Calculated properties

* chalcopyrite BeSiAs2 (I-42d), temperature: 300, mass of: Si, mass: 72.6: Boltzmann equation in r²SCAN+rVV10, with Si's mass set to 72.6 share of the lattice thermal conductivity that is tunnelling between modes at 300 K by the Boltzmann equation in r2SCAN, with one element's mass changed 0.30 %, share of the heat-carrying phonons' scattering that is by four-phonon collisions at 300 K by the Boltzmann equation in r2SCAN, with one element's mass changed 5.7 %, free path beyond which half of the heat is carried at 300 K by the Boltzmann equation in r2SCAN, with one element's mass changed 621.3 nm, lattice thermal conductivity along a at 300 K by the Boltzmann equation in r2SCAN, with one element's mass changed 60.95 W/(m K), lattice thermal conductivity along b at 300 K by the Boltzmann equation in r2SCAN, with one element's mass changed 60.95 W/(m K), lattice thermal conductivity along c at 300 K by the Boltzmann equation in r2SCAN, with one element's mass changed 59.53 W/(m K)
* Al₂Mg₃Se₆ (R3̄m): DD-r²SCANH with spin-orbit coupling theoretical band gap 2.71 eV
* Ho₃P₂S (Immm): r²SCAN shear modulus 69 GPa, Young's modulus 168 GPa
* Sc₄O (Cmce), wavelength: 633, thickness: 10: PBEsol, for the best-conducting or the mean polarisation (remark: above a zero of ε1 at 3.88 eV that is too damped to count) energy of the lowest plasmon for the best-conducting or the mean polarisation 12.36 eV